First-principles data

Crystal	Space group	Method	Density of states within about 0.2 eV of the Fermi energy [states/eV per atom]
HfTaNbN<sub>3</sub>	P3m1	WC	0.413